Calculated properties

Task: estimate the r²SCAN+rVV10 result for FrAgThTe$_{3}$ (#63).
Answer: average Bader charge of Fr 0.79 e, average Bader charge of Ag 0.02 e, average Bader charge of Th 2.05 e and average Bader charge of Te -0.95 e

Q: What does r²SCAN shifted to the HSE06 gap give for MgGaO(BO$_{3}$) (#62)?
A: The long-wavelength refractive index is 1.73, the high-frequency dielectric constant is 3.00, the refractive index n (λ = 589 nm) is 1.75, the double refraction at long wavelengths is 0.043, the birefringence value (Δn) at λ = 589 nm is 0.045 and the constringence is 65.

Task: estimate the r2SCAN result for ScHf$_{5}$Si$_{4}$ (#83).
Answer: intraband plasma frequency 2.80 eV, rms Fermi velocity ⟨v_F²⟩^(1/2) 3.03 ×10⁵ m/s, product of electrical resistivity ρ and carrier mean free path λ 20.4 ×10⁻¹⁶ Ω m², lowest plasma frequency ω$_{p}$ 2.42 eV, largest principal plasma frequency 3.43 eV and resistivity scaling figure of merit ρλ for the best axis 14.0 ×10⁻¹⁶ Ω m²

Q: What does r2SCAN give for Ba$_{2}$HgZnO$_{2}$Se$_{2}$ (#156)?
A: The formation enthalpy is -1.77 eV/atom.